Simulation summary

Within HSE06, interstitial H near the interface of orthorhombic HfO2(100) on amorphous SiO2 (1.0 Å into the amorphous SiO2 from interface 2, bonded to 1 O at charge +1, bonded to 1 Hf + 1 Si at charge -1, Fermi level at the VBM of orthorhombic HfO2, against H2 molecules) (remark: one site in one model; not checked against measurements) is found to have a defect formation energy in charge state +1 of -4.43 eV and a defect formation energy in charge state -1 of 4.64 eV.
Within HSE06 on r²SCAN geometries, an O atom (bonded to 2 In and 2 Zn; 3.45 Å from the defect) at an O vacancy with one H 2.5 Å away (charge -1; as H on metal; the missing O was bonded to 1 In and 3 Zn; the metals nearest to the vacant site are Zn at 1.5 Å, Zn at 1.7 Å, In at 2.1 Å, Zn at 2.1 Å and Zn at 3.1 Å) in amorphous In-Zn oxide (In:Zn = 1:3) (remark: such values missed their lab check; a learned potential made the glass; it may ionize in a larger cell; metals trap two of the electrons, and in HSE06 such forms are almost never as stable as charge +1) is found to have a ¹⁷O quadrupole coupling C_Q (eQV_zz/h) of 1.68 MHz.
The Hᵢ-Sn(Ga) complex in β-gallium sesquioxide (C2/m) (charge 0, on the Ga site with 6 O at 1.94 to 2.07 Å, atom: Ga with 1 H at 1.70 Å and 4 O at 1.88 to 1.90 Å, 1.7 Å from the defect) was studied in r²SCAN ΔSCF (remark: such values missed their lab check, which had only other elements), where its Ga 2p BE shift referenced to the same crystallographic site in the pristine host equals -0.52 eV, its Ga 2p core-level shift with respect to the site-averaged pristine bulk value equals -0.48 eV, its initial-state term of ΔE_B(Ga 2p) (defective minus perfect crystal, same site) equals -0.37 eV and its screening contribution to the Ga 2p binding-energy shift with respect to the corresponding site in the pristine crystal equals -0.15 eV.
Within r2SCAN, an O atom (bonded to 4 Zn; 2.88 Å from the defect) at interstitial H (charge -1; as a hydroxyl; nearest metals Zn at 2.4 Å, Zn at 2.5 Å, Zn at 2.6 Å, Zn at 2.7 Å and In at 2.8 Å) in amorphous InGaZnO_x (In/Ga/Zn molar ratio 1/1/2) (remark: such values missed their lab check; a learned potential made the glass; it may ionize in a larger cell; metals trap two of the electrons, and in HSE06 such forms are almost never as stable as charge +1) is found to have a ¹⁷O quadrupole coupling C_Q (eQV_zz/h) of 1.28 MHz and an EFG tensor asymmetry of 0.43.
Within PBEsol ΔSCF on HSE06 geometries, a Ge atom (bonded to 3 Si at 2.41 to 2.43 Å; 2.1 Å from the defect's centre; 1.9 Å into the Si0.5Ge0.5 from the interface) at a Si vacancy (charge -2; 0.7 Å into the Si0.5Ge0.5 from the interface) in a stack of pseudomorphic Si0.5Ge0.5 on Si(001) (remark: atoms' shifts narrowly missed their lab check; one small model of the interface) is found to have a Ge 2p binding energy shift with respect to the same atom without the defect of -1.11 eV, an initial-state component of the Ge 2p CLS vs. the same atom in the defect-free cell of -1.04 eV and a final-state (screening) contribution to the Ge 2p binding energy shift relative to the same atom in the defect-free structure of -0.07 eV.
GaMe3 adsorbed on bare zinc-blende ZnS(110) (non-dissociative adsorption, θ = 0.82 nm⁻²) was studied in r²SCAN+rVV10, where its total Bader charge summed over the adsorbate atoms, net of nuclear charge equals -0.02 e and its vacuum level shift ΔE_vac due to adsorption equals -0.15 eV.
A C atom (bonded to 3 H and Al) of intact adsorbed AlMe2Cl on bare cubic TaN(100), distorted (coverage 0.65 per nm²) was studied in RPBE ΔSCF on r²SCAN+rVV10 geometries (remark: its lab check passed, but had no case like this; the thin slab distorts; the surface is metastable, as it has a lower form; the slab is probably too thin, so it may be 0.4 eV off; the hole is probably overscreened in this small cell), where its C 1s core-level binding energy relative to E_F (calibrated against one experimental peak) equals 284.63 eV.
Within r²SCAN molecular dynamics, the recoil ejection of W from the surface of initially bare W(110), then modified (added O: 3.5 per nm²) (kick along the outward normal to the W atom, which has 10 W-W and 1 W-O bonds to the surface and lies 1.15 Å below the highest atom, 0.85 nm² cell at 0 K, one trajectory after a recoil of 12.17 eV) is found to have a ΔPE at 155.31 fs of 10.21 eV, a ΔPE at 209.31 fs of 10.71 eV and a ΔPE at 275.31 fs of 10.83 eV.
Within HSE06 on r²SCAN geometries, an In atom (bonded to 6 O; to 5 O without the defect; 3.13 Å from the defect) at two interstitial H from a split H2 (charge 0; as one H on metal and a hydroxyl; the metals nearest to either H are In at 1.9 Å, In at 2.1 Å, In at 2.6 Å, In at 2.6 Å and In at 3.1 Å) in In₂O₃ in the amorphous state (remark: such values missed their lab check, which had only other elements; a learned potential made the glass; includes a lasting rearrangement of the glass) is found to have a ¹¹⁵In quadrupole coupling C_Q (eQV_zz/h) of 265 MHz.
An O atom (bonded to 3 In and 2 Zn; to 2 In and 2 Zn without the defect; 3.89 Å from the defect) at an O vacancy (charge +2; the missing O was bonded to 4 In and 1 Zn; nearest metals In at 2.3 Å, In at 2.3 Å, Zn at 2.4 Å, In at 2.4 Å and In at 2.5 Å) in amorphous ternary oxide containing indium and zinc in a mole ratio of 2 to 1 was studied in r2SCAN (remark: not checked against measurements; a learned potential made the glass; without the cell's charged background, about 0.2 eV higher per unit of positive charge; with the core hole its sign may differ), where its initial-state contribution to the O 1s binding energy shift from the average over O atoms in the defect-free film equals 0.03 eV and its O 1s binding energy shift in the initial-state approximation, relative to the same atom without the defect equals 0.14 eV.
the reaction Ti(C6H6)2(NH3)* → Ti(C6H6)2* + NH3* on N/Ti-terminated TiN(100) was studied in RPBE//rev-vdW-DF2 (remark: this method puts whole depositions too far uphill), where its reaction energy relative to isolated adsorbed species, without coadsorbate interactions equals -0.75 eV.
the gas-phase reaction WOF₄ + CH₃CH₂OH → WO(CH₃CH₂O)F₃ + HF was studied in transition-state theory with Eckart tunneling on PW6B95-D3(BJ)//ωB97X-D3(BJ) (remark: the same calculation in ωB97M-V missed its lab check on rates; overstated, as the saddle lies below the reactants), where its log₁₀ of the second-order rate constant (cm³ molecule⁻¹ s⁻¹) in the infinite-pressure limit at 100 °C equals -14.7, its log₁₀ of the second-order rate constant (cm³ molecule⁻¹ s⁻¹) in the infinite-pressure limit at 200 °C equals -14.7, its log₁₀ of the second-order rate constant (cm³ molecule⁻¹ s⁻¹) in the infinite-pressure limit at 300 °C equals -14.6 and its log₁₀ of the second-order rate constant (cm³ molecule⁻¹ s⁻¹) in the infinite-pressure limit at 400 °C equals -14.6.
Within r²SCAN molecular dynamics, one impact of a neutral 5 eV Cl atom on rearranged form of bare β-Si3N4(0001) (incident along the normal, aimed at a point 0.1 Å from the highest Si atom, on a line that passes 0.10 Å from Si 0.6 Å below the top and 1.66 Å from N at the top, slab at 0 K, depths below the host's highest atom, negative above it) (remark: one trajectory, not a mean) is found to have a projectile depth at 1.3 fs of -3.18 Å, a projectile depth at 13 fs of -2.55 Å, a projectile depth at 24.4 fs of -1.92 Å, a projectile depth at 36 fs of -1.30 Å, a projectile depth at 40.4 fs of -1.14 Å and a projectile depth at 76.9 fs of -1.45 Å.
Within r²SCAN+rVV10, a neutral In atom on Si's site in clean silicon (001) 2×1 surface under an equibiaxial in-plane strain of +3.0% (2.51 nm² simulation cell) (remark: a bare dimer is flat rather than buckled in some state; includes a rearrangement of the surface; on this stretched face a flat dimer may be lower; the reference has a trapped carrier, so it depends on that one's depth) is found to have a ⟨d(In–host)⟩ for In in atomic layer 2 of 2.67 Å, an average In bond length to host neighbours, layer 3 (under a dimer row) of 2.80 Å and an average In bond length to host neighbours, layer 4 (under a dimer row) of 2.80 Å.
Within HSE06, the Ag(Ge) defect in α-quartz germanium(IV) oxide (remark: not converged with the cell's size; less sure for a partly filled d or f shell; the host's gap may be too narrow) is found to have a (+2/+3) defect level above the top of the valence band of 1.29 eV, a (+2/+3) defect level below the bottom of the conduction band of 4.29 eV, a (+1/+2) defect level above the top of the valence band of 2.18 eV and a (+1/+2) defect level below the bottom of the conduction band of 3.40 eV.
Within r²SCAN with a full core hole, an O atom (neighbours Ga at 1.82 Å (which has 4 O), Ga at 1.84 Å (4 O), Ga at 1.99 Å (5 O)) in amorphous ternary oxide containing gallium and zinc in a mole ratio of 2 to 1 (undefected host, quenched structure no. 3, broadening width 1 eV, energies corrected to reproduce the experimental peak in ZnO) (remark: such values missed their lab check; a learned potential made the glass) is found to have a photon energy at which the O K-edge absorption cross section first reaches 0.25 Mb of 532.93 eV, an intensity-weighted mean energy of the O K-edge absorption (528–548 eV) of 538.98 eV, a X-ray absorption peak energy E_p (O K edge, 1st of 3 peaks) of 534.4 eV, an energy of the 2nd of 3 peaks in the O K-edge XANES of 536.6 eV and an O K-edge XANES peak position (peak 3 of 3) of 540.5 eV.
the reaction Ru(CH2CHCHCH2)(PhEt)* + O* → Ru(cyclo[C(CH2CH2)CHCHCHCHCH])(CH2CHCHCH2)* + OH* on Ru(10-15) precovered with 5.9 O per nm² (1.69 nm² cell, PhEt: ethylbenzene) was studied in harmonic transition-state theory on optB88-vdW//rev-vdW-DF2 (remark: the same calculation in rev-vdW-DF2 missed its lab check on clean surfaces' barriers; the layer rearranges into a higher form than its reference, and a lower one may exist; the search may have missed a lower arrangement of the layer; may be too fast, as any rise to the separated fragments isn't counted; further bonds break past the saddle), where its common logarithm of the rate constant of the forward reaction in s⁻¹ per site, at 200 °C and unit coverages equals -2.7, its common logarithm of the rate constant of the forward reaction in s⁻¹ per site, at 300 °C and unit coverages equals -0.2 and its common logarithm of the rate constant of the forward reaction in s⁻¹ per site, at 400 °C and unit coverages equals 1.5.
the reaction NiCp(NO)* → Ni(NO)* + (Cp)* on Ni/Si-terminated NiSi(111) precovered with 7.8 Ni per nm² (periodic surface cell of 1.16 square nanometres) was studied in RPBE//rev-vdW-DF2, where its reaction barrier measured from the adsorbed reactant equals 0.29 eV and its E_a,app (from the gas-phase reactant) equals -1.22 eV.
An Al atom (bonded to 3 H and N, and to 3 Cu of the surface) of intact adsorbed AlH3(NMe3) on bare Cu(111) (coverage 1.14 per nm²) was studied in r²SCAN+rVV10 (remark: at best metastable, as a reacted form is lower), where its minimum Al–H bond length equals 1.59 Å, its Al-H bond length (max) equals 1.78 Å, its Al–N bond length equals 2.07 Å, its distance from Al to the nearest surface Cu atom equals 2.46 Å, its longest Al–Cu bond length to the surface equals 2.74 Å and its height along the surface normal, measured from the adsorbate-free slab's topmost heavy atom equals 2.1 Å.
Interstitial H at the Al core of the 30° Shockley partial in aluminium antimonide (AlSb) (F-43m) (Burgers vector 1/6⟨112⟩, line along ⟨110⟩, glide plane (111), core structure: glide set, with its core atoms paired along the line, one defect per 17.5 Å of line) was studied in r2SCAN (remark: not checked against measurements), where its bulk defect level (+1/-1) above E_v equals 0.48 eV.
Within binary-encounter-Bethe (BEB) theory on G0W0 levels//ωB97X-D3(BJ), gaseous CuCl(C2Me2) (name: (2-butyne)chlorocopper) (remark: not checked against measurements) is found to have a peak electron-impact TICS of 16.0 Å² and an electron energy E_max at peak ionization cross section of 90 eV.
The Zn(Si)-Ga(Si) complex in elemental silicon (Si) (spin magnetic moments of 1 and 0 μB in charge states 0 and -1, respectively) was studied in DD-r²SCAN (remark: depends on the cell's size; such values missed their lab check), where its E_em^vert (e⁻ capture, initial q = 0) equals 0.86 eV, its vertical photoionization energy for electron emission from charge state -1 equals 0.96 eV, its vertical optical emission energy, defect to valence band, charge -1 before capture equals 0.19 eV and its vertical absorption energy for exciting a valence band electron to the defect at charge 0 equals 0.29 eV.
Within r²SCAN with a full core hole, an O atom (neighbours Ga at 1.85 Å (which has 4 O), Ga at 1.88 Å (5 O), Zn at 2.02 Å (4 O)) in amorphous ternary oxide containing gallium and zinc in a mole ratio of 5 to 1 (undefected host, quenched structure no. 1, broadening width 1 eV, energies corrected to reproduce the experimental peak in ZnO) (remark: not checked against measurements; a learned potential made the glass) is found to have an O K-edge σ_abs at peak 1 of 3 of 1.36 Mb, an oxygen K-edge photoabsorption cross section at peak 2 of 3 of 1.09 Mb and an O K-edge absorption cross section at the 3rd of 3 peaks of 0.58 Mb.
Within rev-vdW-DF2, the H-elimination step cyclo[C(CH₂CH₂)CHCHCHCH]* → cyclo[C(CHCH₂)CHCHCHCH]* + H* on a RuAl(110) slab with Al/Ru termination is found to have a d_TS(C-H), breaking bond of 1.42 Å, an absolute value of the transition-state imaginary frequency, frozen slab of 647 cm-1, a net charge on the adsorbate at the saddle point (Bader partitioning) of -1.05 e and a ΔE_ZPE‡ for the forward reaction of -0.13 eV.
An O atom (bonded to 2 Ga and 1 Zn; 3.38 Å from the defect) at interstitial H (charge +1; as a hydroxyl; nearest metals Ga at 2.3 Å, In at 2.6 Å, In at 2.7 Å, In at 2.9 Å and In at 2.9 Å) in amorphous In-Ga-Zn oxide (In:Ga:Zn = 2:3:1) was studied in r2SCAN (remark: such values missed their lab check; a learned potential made the glass), where its ¹⁷O quadrupole coupling C_Q (eQV_zz/h) equals 5.44 MHz and its EFG tensor asymmetry equals 0.66.
W on Hf's site in HfZrO4 (Pc) (polar orthorhombic phase, Hf and Zr in alternate (001) planes, charge -1, spin 3/2, about C1 symmetry, nucleus: Zr with 7 O at 2.05 to 2.24 Å, 3.41 Å from the atom with the most spin) was studied in r²SCAN on HSE06 geometries (remark: hardly checked against measurements for such a metal; the isotropic part is numerically unsure by about 3 MHz; the isotropic part lacks core polarization; in a test radical the isotropic part was over 25% off the all-electron value), where its isotropic hyperfine parameter a for zirconium-91 equals -4.64 MHz.
Within ωB97M-V/SMD//B3LYP-D4 with no outer waters, [TiO(C₂H₄NO₂)₂(OH)]⁻(aq) (distorted octahedral, singlet, ligand bound by 2 amine N and 2 carboxyl O; ligand, in any protonation state: glycinate) is found to have a HOMO energy of -9.852 eV, a LUMO eigenvalue (state may have diffuse character) of 0.782 eV, a solvation free energy (continuum model) of -350.5 kJ mol⁻¹ and a μ about the COM of 16.97 D.
Within ωB97M-V//ωB97X-D3(BJ), the product complex of the gas-phase protolysis Ti(N(CH3)2)2Cl2 + HCOOH → Ti(N(CH3)2)(HCOO)Cl2 + HN(CH3)2 (singlet) (remark: not checked against measurements) is found to have an enthalpy change from the free reactants at 298 K of -125.1 kJ mol⁻¹.
The reaction H(g) + F* → HF(g) (abstraction by a radical) at a surface Ge atom on fluorine-passivated germanium (111) surface (1.25 nm² simulation cell) was studied in RPBE//r²SCAN+rVV10 (remark: r2SCAN+rVV10 missed its lab check on barriers), where its activation energy from the adsorbed state equals 0.26 eV, its TS energy vs. separated reactants equals 0.28 eV, its barrier for the back reaction of the adsorbed products equals 1.95 eV and its E_a,overall incl. desorption (largest energy increase from any state to a later one) equals 0.28 eV.
Within r2SCAN, InAs:Cl (F-43m, [Cl] = 1.1×10²¹ cm⁻³, 6.25% of the As sublattice) (periodic array of neutral dopants, at the undoped r2SCAN+rVV10 lattice, site symmetry mm2, no spin-orbit coupling) (remark: not checked against measurements; the host is distorted throughout the cell; one dopant per cell can't show mixed charge states) is found to have a number of delocalized host-band carriers per dopant atom of 0.00.
A free-standing 3.06 nm thick (11-20) film of tungsten monocarbide (WC) (P-6m2) (21-layer slab at 300 K, current in the [1-100] direction) was studied in RPBE on rescaled r²SCAN geometries (remark: not checked against measurements; functionals differ widely on its moments), where its ballistic conductance per unit width equals 10.2 G₀/nm, its ballistic conductance normalised to cross-sectional area equals 0.257 ×10¹⁵ S/m², its ballistic G/A as a fraction of the bulk value equals 0.936, its bulk-normalized conductivity (CRTA, same τ as bulk) equals 0.743 and its G↑/(G↑ + G↓) in the ballistic limit (↑ = majority spin) equals 53 %.
A C atom (bonded to H, C and N; one of 2 alike) of intact adsorbed 1,3-dimethylimidazol-2-ylidene on amorphous SiO₂ bearing 4.1 fluorine atoms per square nanometer (0.69 nm⁻² coverage) was studied in HSE06 ΔSCF on r²SCAN+rVV10 geometries (remark: its lab check passed, but had no case like this; one small patch, and a learned potential made the glass; the surface is metastable, as it has a lower form), where its C 1s binding energy (referenced to the vacuum level of the adsorbate-free surface, calibrated to one measured line) equals 292.09 eV.